At the DFT-HSE06 level, In on Ge's site next to S on Ge's site in diamond-cubic Ge in Fd-3m (at the measured lattice, charge 0, spin 1/2, about C3v symmetry, nucleus: Ge with 4 Ge at 2.45 Å, 6.1 Å from the atom with the most spin, mean of 6 alike) (remark: the cell is far too small for this state; sensitive to the k-mesh) shows a Voronoi spin population of the atom of 0.013 electrons, a PAW-sphere s spin population of the atom of 0.005 electrons and a spin-up minus spin-down p occupation in the atom's PAW sphere of 0.003 electrons.
According to DFT-r2SCAN, a free-standing 0.88 nm thick (110) film of Os2Al3 in I4/mmm (4 atomic layers, 300 K, current along [1-1-1]) (remark: not checked against measurements) has a ballistic conductance per width G/W at -0.2 eV relative to the Fermi level of 5.85 G₀/nm, a ballistic conductance per width G/W at -0.1 eV relative to the Fermi level of 6.41 G₀/nm, a ballistic conductance per width G/W at +0.1 eV relative to the Fermi level of 4.93 G₀/nm and a ballistic conductance per width G/W at +0.2 eV relative to the Fermi level of 4.16 G₀/nm.
According to DFT-r2SCAN, an In atom (bonded to 6 O; 3.27 Å from the defect) at interstitial H (charge -1; as a hydroxyl; nearest metals Ga at 2.7 Å, Ga at 2.7 Å, In at 2.8 Å, In at 2.8 Å and Ga at 3.2 Å) in amorphous In-Ga oxide (In:Ga = 3:1) (remark: such values missed their lab check, which had only other elements; a learned potential made the glass; metals trap two of the electrons, and in HSE06 such forms are almost never as stable as charge +1; includes a lasting rearrangement of the glass) has a nuclear quadrupole interaction constant C_Q(¹¹⁵In) of -163 MHz and an asymmetry parameter of the nuclear quadrupole interaction of 0.50.
According to r²SCAN on r²SCAN+rVV10 geometries, a Cl atom (bonded to Mo) of intact adsorbed MoCl5 on bare C54-TiSi2(001) (coverage 0.64 per nm²) (remark: the thin slab distorts; the surface is metastable, as it has a lower form; at best metastable, as a reacted form is lower; a charge-transfer final state, so the main line may lie higher) has a QTAIM charge of Cl in the presence of the core hole, including the hole's charge of 0.02 e and a Bader electron gain ΔN of the adsorbate in response to core ionization (overestimates the transferred charge) of 0.78.
At the DFT-PBEsol level, N atoms randomly occupying interstitial sites in hexagonal cobalt (Co) in P63/mmc (12.0 defects per 100 lattice sites, initialized ferromagnetically) shows a typical nearest-neighbour N–N separation of 2.67 angstrom, a typical separation of N from its nearest Co neighbour of 1.81 angstrom and a typical nearest-neighbour Co–Co separation of 2.41 angstrom.
According to r²SCAN on HSE06 geometries, Ni on Al's site in alpha-Al2O3 in R-3c (charge -2, spin 1/2, about C1 symmetry, nucleus: O with 3 Al at 1.77 to 1.87 Å and 1 Ni at 2.00 Å, 2.0 Å from the atom with the most spin) (remark: in a test radical the isotropic part was over 25% off the all-electron value) has an isotropic ¹⁷O hyperfine constant A_iso of -7.11 MHz and an anisotropic part b of the ¹⁷O hyperfine interaction (A∥ = a_iso + 2b) of -2.42 MHz.
At the binary-encounter-Bethe (BEB) theory on G0W0 levels//ωB97X-D3(BJ) level, gaseous B(CH2tBu)Cl2 (name: dichloro(neopentyl)borane) (remark: not checked against measurements) shows a ⟨σ_ion v⟩ for Maxwellian electrons at kT_e = 2 eV of 3.3e-16 m³/s, a ⟨σ_ion v⟩ for Maxwellian electrons at kT_e = 3 eV of 3.5e-15 m³/s, a ⟨σ_ion v⟩ for Maxwellian electrons at kT_e = 5 eV of 2.7e-14 m³/s and a ⟨σ_ion v⟩ for Maxwellian electrons at kT_e = 10 eV of 1.5e-13 m³/s.
According to rev-vdW-DF2, the reaction Ru(chd)(CO)3* → Ru(CO)3* + chd* on Ru(10-15) (chd: 1,3-cyclohexadiene) (remark: the barrier may be far too high, as the path may not begin at the reactant's lowest pose; it probably has a faster way to split; DFT didn't follow the whole path) has a ZPVE correction to the forward barrier height of -0.08 eV.
According to DFT-r2SCAN, Na_{i} diffusion in tetragonal dititanium nitride (Ti2N) in P42/mnm has a magnetic moment of Na at the transition state of 0 μ_B, a V_rel (saddle point) of 11.0 Å^3, a minimum Na-Ti distance at the transition state of 2.27 angstrom and a minimum Na-N distance at the transition state of 2.42 angstrom.
At the DFT-HSE06 level, the Mg_{Zr}-Cl_{O} complex in m-zirconium dioxide (charge -2, spin 1/2, on the O site with 3 Zr at a mean 2.09 Å, about C1 symmetry, nucleus: Zr with 7 O at 2.05 to 2.29 Å, 3.29 Å from the atom with the most spin) (remark: hardly checked against measurements for such a metal; much of the isotropic part may be the PAW potential's error; the isotropic part is numerically unsure by about 3 MHz; the orbital term is left out, and may be large; the isotropic part lacks core polarization) shows a ⁹¹Zr Fermi contact term A_iso of 6.88 MHz.
According to DFT-HSE06, the V_{Ga}-S_{N} complex in gallium nitride (GaN) (most stable configuration of each charge state) (remark: not checked against measurements) has a defect level E(0/-1) − Ev, hydrostatic strain with ΔV/V₀ = -1.5% of 1.521 eV, a defect level E(0/-1) − Ev, hydrostatic strain with ΔV/V₀ = +1.5% of 1.526 eV, an ε(0/-1) − E_VBM at -2% biaxial (001) strain of 1.385 eV, an ε(0/-1) − E_VBM at +2% biaxial (001) strain of 1.486 eV, a (0/-1) charge transition level above the VBM at -1% strain under uniaxial stress along [100], most favorable defect orientation of 1.468 eV and a (0/-1) charge transition level above the VBM at +1% strain under uniaxial stress along [100], most favorable defect orientation of 1.506 eV.
At the RPBE level, the Sb atom at the Cu/Ta2N coincidence interface with Cu(111) parallel to Ta-terminated trigonal Ta2N(0001) (0.72 nm² of interface per solute atom, surface cell ratio 13:9, relative rotation 13.9°, residual Ta2N strain -1.2% / -1.2%) (remark: the same calculation in r2SCAN missed its lab check; an idealized interface, with no sites tried inside the Ta2N; the conductor would break within itself first) shows a Rice-Wang strengthening energy per solute atom (positive = strengthening, negative = embrittling), solute remaining on the Ta2N surface of -2.19 eV.
At the r²SCAN on r²SCAN+rVV10 geometries level, intact adsorbed Hf(NEtMe)4 on α-cristobalite SiO2(101) with 2.4 OSiMe3 and 2.4 OH per nm² (coverage 0.61 per nm²) (remark: one of several forms of this termination) shows an adsorbate-induced vacuum level shift relative to the adsorbate-free surface of 0.09 eV.
According to binary-encounter-Bethe (BEB) theory on G0W0 levels//ωB97X-D3(BJ), gaseous BMe3(OMe2) (name: (dimethyl ether)trimethylboron) (remark: not checked against measurements) has a 12 eV total electron ionisation (EI) cross-section of 0.494 Å², a 15 eV total electron ionisation (EI) cross-section of 2.42 Å², a 20 eV total electron ionisation (EI) cross-section of 7.00 Å², a 30 eV total electron ionisation (EI) cross-section of 13.7 Å², a 50 eV total electron ionisation (EI) cross-section of 19.2 Å² and a 70 eV total electron ionisation (EI) cross-section of 20.3 Å².
According to r²SCAN+rVV10, anion-doped polar o-HfO2 with 3.12% of the anion sites occupied by N and 1.56% of the O sites vacant as charge compensation ((001) film under 0% biaxial epitaxial strain, Hf32O61N2 cell) has a Bader charge of Hf (average) of 2.71 e, a Bader charge of O (average) of -1.37 e and a Bader charge of N (average) of -1.74 e.
According to PBEsol (partly with r²SCAN force constants) + T-matrix and Boltzmann transport, the point defect Cr_{Zn} in zinc oxide (ZnO) (q = +1, S = 3/2, n_def = 1×10²⁰ cm⁻³, without phonon–carrier scattering, orientational average) (remark: the same calculation in r2SCAN missed its lab check on dopants that give free carriers; the defect's scattering is probably a little low; leaves out scattering by the defect's spin or reorientation; the force constants are rough; sensitive to a small gap between the defect's levels) has a reduction in lattice thermal conductivity at room temperature of 38 % and an added lattice thermal resistivity Δ(1/κL) at room temperature of 13 m K/kW.